Simulation summary

At the DFT-LDA level, cubic InAgKCsBr6 (space group F-43m) shows a highest Gamma-point phonon wavenumber of the calculated cell of 191.2 cm^-1.
According to MACE-MPA-0 (machine-learned potential), monoclinic Hf2SnZrSi2O12 (space group C2) has a highest Gamma-point phonon wavenumber of the calculated cell of 954.2 cm^-1.